DFT results

monoclinic zirconia, Se_O, on the O site with 3 Zr neighbours at a mean 2.09 Å, net spin 0 μB at charge +2 and 1 μB at charge +1, in a metastable form at charge +2 by DD-r²SCAN (remark: it has rearranged away from the named sites; one charge is never the lowest (negative U); the host also self-traps holes; such values missed their lab check) → vertical emission energy if radiative (hole capture at charge +1) 0.93 eV, vertical photoionization energy (hole release from charge +2) 4.99 eV